Calculated properties

compound & space group & method & result \\
\hline
cesium iron fluoride Cs2FeF5 & P4/mmm, tetragonal & HSE06 & largest magnitude of the magnetisation integrated over one Fe-centred atomic sphere 4.09 Bohr magnetons; largest magnitude of the magnetisation integrated over one F-centred atomic sphere 0.10 Bohr magnetons \\
copper oxide Cu2O3 & Cmmm, orthorhombic & HSE06 & largest magnitude of the magnetisation integrated over one Cu-centred atomic sphere 1.04 Bohr magnetons; largest magnitude of the magnetisation integrated over one O-centred atomic sphere 0.35 Bohr magnetons \\
calcium iron gallium oxide Ca4FeGa3O10 & P2_1/c, monoclinic & HSE06 & largest magnitude of the magnetisation integrated over one Fe-centred atomic sphere 3.99 Bohr magnetons; largest magnitude of the magnetisation integrated over one O-centred atomic sphere 0.10 Bohr magnetons \\
CsNiVBr6 & C2 & HSE06 & largest magnitude of the magnetisation integrated over one V-centred atomic sphere 1.84 Bohr magnetons; largest magnitude of the magnetisation integrated over one Ni-centred atomic sphere 1.64 Bohr magnetons \\